With r2SCAN+rVV10, we obtain for a full inhibitor layer of ethanethiol (bound by EtSH → C2H5S* + ½ H2) on bare TiN(100) (1.78 nm² cell, 5.0 molecules per nm²) (remark: this method missed its lab check on layers' densities and losses) a mean reaction energy per molecule of -1.32 eV and a ΔEr of re-attaching the weakest-held molecule of -1.14 eV. With HSE06-D3(BJ)//r2SCAN+rVV10, we obtain for a full inhibitor layer of acetylacetone (enol) (bound by Hacac + NH2* → C5H7O2* + NH3) on amorphous Si3N4 surface with 4.3 NH2 nm⁻² and 4.3 NH nm⁻² (1.16 nm² surface unit cell, packing density 3.4 molecules/nm²) (remark: r2SCAN+rVV10 missed its lab check on layers' densities and losses; one patch of a glass that a learned potential made; the slab has a lower form; this layer may not form) a mean reaction energy per molecule of -0.30 eV and a ΔEr of re-attaching the weakest-held molecule of -0.02 eV. Calculations on a full inhibitor layer of benzotriazole (bound by benzotriazole + OH* → C6H4N3* + H2O) on amorphous Al2O3 with 7.2×10¹⁴ OH/cm² (1.11 nm² surface unit cell, packing density 3.6 molecules/nm²) with HSE06-D3(BJ)//r2SCAN+rVV10 (remark: r2SCAN+rVV10 missed its lab check on layers' densities and losses; one patch of a glass that a learned potential made; the slab has a lower form) yield a mean reaction energy per molecule of -0.59 eV and a ΔEr of re-attaching the weakest-held molecule of -0.26 eV. With r2SCAN+rVV10, we obtain for a full inhibitor layer of phenylphosphonic acid (bound by PhPO3H2 → PC6H6O3* + ½ H2) on clean Cu(111) surface (1.48 nm² surface unit cell, packing density 4.7 molecules/nm²) (remark: this method missed its lab check on layers' densities and losses) a mean reaction energy per molecule of -1.82 eV and a ΔEr of re-attaching the weakest-held molecule of -1.71 eV. With HSE06-D3(BJ)//r2SCAN+rVV10, we obtain for a full inhibitor layer of (dimethylamino)dimethyl(3,3,3-trifluoropropyl)silane (bound by SiMe2(C2H4CF3)(NMe2) + H* → SiC5H10F3* + C2H7N) on amorphous SiO2 with 4.1 OH per nm² (1.45 nm² cell, 2.1 molecules per nm²) (remark: r2SCAN+rVV10 missed its lab check on layers' densities and losses; one patch of a glass that a learned potential made; the slab has a lower form) a mean reaction energy per molecule of -1.17 eV and a ΔEr of re-attaching the weakest-held molecule of -1.26 eV. With rev-vdW-DF2//r2SCAN+rVV10, we obtain for a full inhibitor layer of aniline (bound by aniline + Cl* → C6H6N* + HCl) on Si(100)-(2×1) with two Cl per dimer, one on each dimer atom (1.18 nm² surface unit cell, packing density 3.4 molecules/nm²) (remark: r2SCAN+rVV10 missed its lab check on layers' densities and losses; this layer may not form) a mean reaction energy per molecule of 0.16 eV and a ΔEr of re-attaching the weakest-held molecule of -0.02 eV. Calculations on a full inhibitor layer of 1,3-dimethylimidazol-2-ylidene (bound by IMe → C5H7N2* + ½ H2) on clean Ru(0001) surface (1.57 nm² surface unit cell, packing density 3.8 molecules/nm²) with r2SCAN+rVV10 (remark: this method missed its lab check on layers' densities and losses) yield a mean reaction energy per molecule of -2.12 eV and a ΔEr of re-attaching the weakest-held molecule of -1.02 eV. With r2SCAN+rVV10, we obtain for a full inhibitor layer of imidazole (bound by imidazole + OH* → C3H3N2* + H2O) on amorphous HfO2 with 6.7×10¹⁴ OH/cm² (1.19 nm² surface unit cell, packing density 3.3 molecules/nm²) (remark: this method missed its lab check on layers' densities and losses; one patch of a glass that a learned potential made; the full layer is unfavourable at 200 °C and 100 Pa) a mean reaction energy per molecule of 0.24 eV and a ΔEr of re-attaching the weakest-held molecule of 0.49 eV. Calculations on a full inhibitor layer of trimethoxy(phenyl)silane (bound by SiPh(OMe)3 → SiC9H13O3* + ½ H2) on clean Mo(110) surface (1.54 nm² surface unit cell, packing density 1.3 molecules/nm²) with RPBE//r2SCAN+rVV10 (remark: r2SCAN+rVV10 missed its lab check on layers' densities and losses) yield a mean reaction energy per molecule of -0.58 eV and a ΔEr of re-attaching the weakest-held molecule of -0.21 eV.